Calculated properties

According to r2SCAN, ordered Mg$_2$Sn$_{0.5}$Si$_{0.5}$ (R$\bar{3}$m) has a cell volume per atom of 23.4 A^3/atom.